Q: What does r2SCAN+rVV10 give for an unsupported (011) nanosheet comprising 8 cationic layers of orthorhombic Pca21-Hf0.5Zr0.5O2 (polar axis along c, alternating Hf and Zr planes, clean surfaces) (remark: not checked against measurements)?
A: The parent bulk phase energy with the monoclinic (P21/c) bulk set to zero is 38.7 meV per cation.

Q: What does r2SCAN+rVV10 give for a freestanding nanosheet of polar Pmn2_1-phase HfO2 with (011) faces and 5 cation layers (Miller indices on a 3.4 × 5.1 × 3.8 Å lattice, 1 HF per 43 Å² cell on each face, face names set by the polarization of the unrelaxed cut) (remark: not checked against measurements)?
A: The parent bulk phase energy with the monoclinic (P21/c) bulk set to zero is 109.9 meV per cation.